DFT results

1. Li2MgRhO4 [P2/m, #10]: r2SCAN Vzz at the Mg nucleus -0.51 ×10²¹ V/m², Mg quadrupolar asymmetry parameter ηQ 0.93, abs(CQ) for Mg 2.45 MHz, position of the highest-frequency peak in the magnesium NQR spectrum 0.655 MHz, Vzz at the Rh nucleus -1.76 ×10²¹ V/m², Rh quadrupolar asymmetry parameter ηQ 0.55
2. Ra2AgF8 [Immm, #71]: r2SCAN Ag–F nearest-neighbor distance 1.94 Å, shortest F–F distance 1.98 Å, Ra–F nearest-neighbor distance 2.77 Å
3. TlNiAlF6 [P312]: r²SCAN+U convex hull distance ΔE_hull 37 meV per atom, calculated density 4.85 g cm⁻³, formation energy per atom including spin-orbit coupling -2.902 eV atom⁻¹
4. Tl2ThU3O12 [R-3m, #166]: r2SCAN electron effective mass mn* (density of states) 9.6 m_0, 300 K effective density of conduction-band states NC 7.4e+20 per cm³, energy separation between the two lowest conduction bands 0.01 eV, effective mass of a hole (m*h) 2.9 m_0, density-of-states mass md* for holes 5.4 m_0, VB effective density of states at 300 K 3.1e+20 per cm³